{"compound": "HfO2 (amorphous, 6.7 surface F per nm²)", "system": "surface F atom (bonded to Hf, and to Ta of the adsorbate; 2.0 Å below the adsorbate-free surface's top heavy atom) beside intact adsorbed TaCl5, 0.84 nm⁻² coverage", "method": "r²SCAN+rVV10", "remark": "one small patch, and a learned potential made the glass; the surface is metastable, as it has a lower form", "F–Hf bond length [angstrom]": 2.21, "length of the F-Ta bond to the adsorbed species [angstrom]": 2.04}